formula; space group; system; functional; remark; result
BaYCuFeO5; P4mm; at 600 K; r2SCAN+U; -; "phonon frequency below which 50% of the heat is carried for a grain size of 100 nm 94 cm-1; phonon frequency below which 90% of the heat is carried for a grain size of 100 nm 407 cm-1"
BaGe2O5; Cmce; electrons; r2SCAN with spin–orbit coupling; -; "S (300 K, doping 1e+18 cm⁻³) -350 μV/K; S (300 K, doping 1e+19 cm⁻³) -166 μV/K; S (300 K, doping 1e+20 cm⁻³) -51 μV/K"
Zn3MnO4; Pmn21; -; r2SCAN+U and HSE06; -; "44 component of the elastic stiffness tensor in Voigt notation 33.7 GPa; 55 component of the elastic stiffness tensor in Voigt notation 33.8 GPa; 66 component of the elastic stiffness tensor in Voigt notation 34.6 GPa"
Cu2HgGeTeS3; Cm; at 300 K; r²SCAN; -; "lattice thermal conductivity κL of an individual 100 nm crystallite along the a axis 0.91 W/(m K); grain-interior phonon thermal conductivity parallel to b at 100 nm grain size 0.94 W/(m K); lattice contribution to the thermal conductivity along c within one grain of size 100 nm 0.76 W/(m K)"
Sr6Se5; C2/m; holes; HSE06 with spin–orbit coupling; -; "S (300 K, doping 1e+18 cm⁻³) 726 μV/K; S (300 K, doping 1e+19 cm⁻³) 528 μV/K; S (300 K, doping 1e+20 cm⁻³) 330 μV/K; S (300 K, doping 1e+21 cm⁻³) 133 μV/K"
calcite-type CdCO3; -; -; r²SCAN; -; "fixed-lattice dE_CBM/dT at 300 K -0.55 meV/K; zero-point renormalization of the conduction band minimum at fixed lattice parameters -209 meV; electron–phonon renormalisation of the conduction band minimum at 300 K with fixed lattice parameters -315 meV"
CaBiO3; R3; -; r²SCAN; -; "NLO coefficient d_powder 10.1 pm/V; largest second-harmonic generation d coefficient for all-parallel polarisations 13.5 pm/V; Miller's ratio 0.201 pm/V"
ThPtGa; P-62m; -; r²SCAN; -; "Drude plasma frequency in the a direction 2.4 eV; c-axis plasma frequency 3.6 eV"
HgSnSe; P3m1; -; r2SCAN+rVV10; -; N(EF) including spin-orbit coupling 0.15 per eV per atom
YBi2FeO6; R3; at 300 K; r2SCAN+U; -; "phononic part of the thermal conductivity for heat flow along the crystallographic a axis 1.9 W/(m K); lattice thermal conductivity along the b axis 1.9 W/(m K); lattice part of the thermal conductivity along c 1.7 W/(m K)"
LaBiS; P4/nmm; -; r²SCAN; -; "superconducting Tc for a Coulomb pseudopotential of 0.10 0.00 K; superconducting Tc for a Coulomb pseudopotential of 0.16 0.00 K"
CaLaCoNbO6; Pc; -; r2SCAN+U; -; "mean on-site force constant Φii of Ca 106 N/m; mean on-site force constant Φii of La 186 N/m; mean on-site force constant Φii of Co 164 N/m; mean on-site force constant Φii of Nb 465 N/m; mean on-site force constant Φii of O 174 N/m"
AgFeV2O7; P-1; -; r2SCAN+U; -; "rms vibrational amplitude of silver along a single axis at T = 298 K 0.140 Å; rms vibrational amplitude of iron along a single axis at T = 298 K 0.080 Å; rms vibrational amplitude of vanadium along a single axis at T = 298 K 0.077 Å; rms vibrational amplitude of oxygen along a single axis at T = 298 K 0.114 Å"
Sr2PdHfO6; P21/c; at 300 K; r²SCAN; -; "percentage ratio of third-order to harmonic forces under classical thermal sampling 15; percentage contribution of four-phonon processes to the scattering of heat-carrying phonons 9; coherence contribution to lattice thermal conductivity in percent 13"
Ga3O3(PO4); R3m; electrons; HSE06 with spin–orbit coupling; -; "S (300 K, doping 1e+18 cm⁻³) -362 μV/K; S (300 K, doping 1e+19 cm⁻³) -176 μV/K; S (300 K, doping 1e+20 cm⁻³) -51 μV/K"
Pr2O2Se; P-3m1; -; r²SCAN; -; "F_vib including zero-point energy at 50 K 43 meV/atom; F_vib including zero-point energy at 100 K 40 meV/atom; F_vib including zero-point energy at 200 K 26 meV/atom; F_vib including zero-point energy at 298 K 1 meV/atom; F_vib including zero-point energy at 600 K -114 meV/atom; F_vib including zero-point energy at 1000 K -324 meV/atom"
Cu2ZnSnS4; P-42m; CB electrons; r2SCAN with spin–orbit coupling; The undoped crystal's own electrons and holes change the coefficient by 10 μV/K or more up to 10¹⁸ per cm³ at 300 K, up to 10¹⁹ at 600 K and up to 10²⁰ at 900 K, and the second set's often at heavier doping and lower temperature too. Those values hang on the gap, and on giving electrons and holes the same relaxation time. r2SCAN usually makes a gap too narrow. HSE06 gives these bands a gap of 0.98 eV; "S (600 K, doping 1e+18 cm⁻³) -101 μV/K; S (600 K, doping 1e+19 cm⁻³) -176 μV/K; S (600 K, doping 1e+20 cm⁻³) -106 μV/K"
BiInTeO6; P-31c; at 300 K; r²SCAN; -; "median mean free path of heat-carrying phonons 23 nm; median group velocity of heat-carrying phonons 2.2 km s⁻¹; median τ of heat-carrying phonons 10 ps"
Li3TaO4; Pmn21; -; r²SCAN; -; "n (E ∥ a) 1.719; refractive index for polarisation parallel to the b-axis 1.700; refractive index for light polarized along the c axis 1.756"
WTe2; P-6m2; at 600 K; r2SCAN+rVV10; -; "phonon frequency below which 50% of the heat is carried for a grain size of 100 nm 53 cm-1; phonon frequency below which 90% of the heat is carried for a grain size of 100 nm 90 cm-1"
AgMg2WO6; P1; at 600 K; r²SCAN; -; "phononic part of the thermal conductivity for heat flow along the crystallographic a axis 2.3 W/(m K); lattice thermal conductivity along the b axis 2.0 W/(m K); lattice part of the thermal conductivity along c 2.3 W/(m K)"
Lu6WO12; R-3; at 600 K; r²SCAN; -; "median mean free path of heat-carrying phonons 20 nm; median group velocity of heat-carrying phonons 2.5 km s⁻¹; median τ of heat-carrying phonons 6.5 ps"
Mg4Te3Se; R3m; -; r2SCAN+rVV10; -; heat capacity per unit mass at constant volume and 298 K 0.333 J/g·K
ZrW2O8; C2/m; at 300 K; r2SCAN+rVV10; -; "median group velocity of heat-carrying phonons along the direction of lowest thermal conductivity 1.3 km s⁻¹; κ-weighted median phonon lifetime for transport along the least conductive direction 9.5 ps"
Ag2Cr2GeS6; C2/m; -; r²SCAN; -; "Ag phonon band center 78 cm-1; Cr phonon band center 239 cm-1; Ge phonon band center 178 cm-1; S phonon band center 275 cm-1"
Zr6PtSb2; P-62m; -; PBEsol with spin–orbit coupling; -; "plasma frequency 3.2 eV; square root of the mean-square Fermi velocity 0.34 ×10⁶ m/s; DOS at EF summed over both spin channels 0.70 per eV per atom; λ 0.37; transport electron-phonon coupling constant 0.40; phonon energy at which the cumulative transport electron-phonon coupling reaches half its total 16 meV"
Ir6Sn5B2; P-62m; -; r²SCAN; -; "Ir c-axis RMS displacement at 298 K 0.058 Å; u_rms of Ir perpendicular to c at 298 K 0.067 Å; Sn c-axis RMS displacement at 298 K 0.077 Å; u_rms of Sn perpendicular to c at 298 K 0.066 Å; B c-axis RMS displacement at 298 K 0.069 Å; u_rms of B perpendicular to c at 298 K 0.075 Å"
stephanite (Ag5SbS4); -; valence-band holes; r2SCAN with spin–orbit coupling; The undoped crystal's own electrons and holes change the coefficient by 10 μV/K or more up to 10¹⁸ per cm³ at 900 K, and the second set's often at heavier doping and lower temperature too. Those values hang on the gap, and on giving electrons and holes the same relaxation time. r2SCAN usually makes a gap too narrow. HSE06 gives these bands a gap of 1.54 eV; "S (900 K, doping 1e+18 cm⁻³) 493 μV/K; S (900 K, doping 1e+19 cm⁻³) 530 μV/K; S (900 K, doping 1e+20 cm⁻³) 335 μV/K; S (900 K, doping 1e+21 cm⁻³) 143 μV/K"
Ba3Sb2P; P-62m; at 300 K; r2SCAN+rVV10; -; "percentage ratio of third-order to harmonic forces under classical thermal sampling 23; percentage contribution of four-phonon processes to the scattering of heat-carrying phonons 6; coherence contribution to lattice thermal conductivity in percent 6"
Na6WO6; R-3; at 300 K; r²SCAN; -; "phononic part of the thermal conductivity for heat flow along the crystallographic a axis 3.9 W/(m K); lattice thermal conductivity along the b axis 3.9 W/(m K); lattice part of the thermal conductivity along c 2.6 W/(m K)"
Bi6SnSe10; R-3m; -; r2SCAN and r2SCAN+rVV10; -; static dielectric constant κ 74.2
K2NaInP2; Ibam; -; r2SCAN with spin–orbit coupling; -; undoped thermopower S at 900 K with relaxation time inversely proportional to the DOS -886 μV/K